First-principles data

With RPBE on rescaled r2SCAN geometries, we obtain for N migration by the interstitial mechanism in NiSi (space group Pnma) (remark: not checked against measurements; one hop wasn't confirmed by a DFT saddle, so a barrier may be higher; reaching this path from the most stable site may cost more) an E<sub>m</sub> along [100] (no ZPE) of 0.74 eV and an E<sub>m</sub> along [100] (incl. r2SCAN ZPE) of 0.71 eV.